First-principles data

We ran HSE06 on Cu on Zn's site next to In on Zn's site in wurtzite ZnO (P63mc) (charge +1, spin 1/2, about C1 symmetry, nucleus: Zn with 4 O at 1.94 to 2.00 Å, 3.34 Å from the atom with the most spin) (remark: the isotropic part lacks core polarization) and found that its zinc-67 hyperfine interaction along the principal axis of weakest coupling is -1.48 MHz, its ⁶⁷Zn principal hyperfine coupling constant (intermediate in magnitude) is -1.92 MHz and its zinc-67 hyperfine interaction along the principal axis of strongest coupling is -2.07 MHz.